First-principles data

Y4SnTe4 (No. 12); HSE06+SOC; S_undoped(600 K) with DOS scattering -2 μV K⁻¹
In2HfS3 (No. 11); r2SCAN+SOC (remark: The undoped crystal's own electrons and holes change the coefficient by 10 μV/K or more up to 10¹⁹ per cm³ at 300 K, up to 10²⁰ at 600 K and up to 10²⁰ at 900 K, and the second set's often at heavier doping and lower temperature too. Those values, of which some even have their sign reversed, hang on the gap, and on giving electrons and holes the same relaxation time. r2SCAN usually makes a gap too narrow. HSE06 gives these bands a gap of 0.11 eV); S_undoped(300 K) with DOS scattering -23 μV K⁻¹
Ba2SrTe3 (No. 164); HSE06+SOC; S_undoped(900 K) with DOS scattering -290 μV K⁻¹
Cu2MoTe4 (No. 121); HSE06+SOC; S_undoped(600 K) with DOS scattering 508 μV K⁻¹; S_undoped(900 K) with DOS scattering 373 μV K⁻¹
anti-Ruddlesden-Popper Ca4Sb2O; HSE06+SOC; S_undoped(600 K) with DOS scattering -729 μV K⁻¹
TaNiP2 (No. 62); r2SCAN+SOC (remark: The undoped crystal's own electrons and holes change the coefficient by 10 μV/K or more up to 10²¹ per cm³ at 300 K, up to 10²¹ at 600 K and up to 10²¹ at 900 K, and the second set's often at heavier doping and lower temperature too. Those values hang on the overlap, and on giving electrons and holes the same relaxation time. r2SCAN can close a real gap); S_undoped(300 K) with DOS scattering -3 μV K⁻¹; S_undoped(600 K) with DOS scattering 3 μV K⁻¹; S_undoped(900 K) with DOS scattering 8 μV K⁻¹
LiBa2Si3 (No. 70); HSE06+SOC; S_undoped(900 K) with DOS scattering 0 μV K⁻¹
Sr3SnTe4 (P4/mmm); r2SCAN+SOC (remark: The undoped crystal's own electrons and holes change the coefficient by 10 μV/K or more up to 10¹⁸ per cm³ at 900 K, and the second set's often at heavier doping and lower temperature too. Those values hang on the gap, and on giving electrons and holes the same relaxation time. r2SCAN usually makes a gap too narrow. HSE06 gives these bands a gap of 1.06 eV); S_undoped(600 K) with DOS scattering 111 μV K⁻¹; S_undoped(900 K) with DOS scattering 98 μV K⁻¹
CuCd2GaSe4 (I-42m); HSE06+SOC; S_undoped(900 K) with DOS scattering -698 μV K⁻¹
Ta3AlC2 (P63/mmc); r2SCAN+SOC (remark: The undoped crystal's own electrons and holes change the coefficient by 10 μV/K or more up to 10²⁰ per cm³ at 300 K, up to 10²¹ at 600 K and up to 10²¹ at 900 K, and the second set's often at heavier doping and lower temperature too. Those values, of which some even have their sign reversed, hang on the overlap, and on giving electrons and holes the same relaxation time. r2SCAN can close a real gap. HSE06 gives these bands no gap); S_undoped(300 K) with DOS scattering -5 μV K⁻¹; S_undoped(900 K) with DOS scattering -8 μV K⁻¹
BiCuP2Se6 (No. 148); r2SCAN+SOC (remark: The undoped crystal's own electrons and holes change the coefficient by 10 μV/K or more up to 10¹⁸ per cm³ at 900 K, and the second set's often at heavier doping and lower temperature too. Those values hang on the gap, and on giving electrons and holes the same relaxation time. r2SCAN usually makes a gap too narrow); S_undoped(600 K) with DOS scattering -971 μV K⁻¹
tetragonal cesium lead bromide; HSE06+SOC; S_undoped(600 K) with DOS scattering 36 μV K⁻¹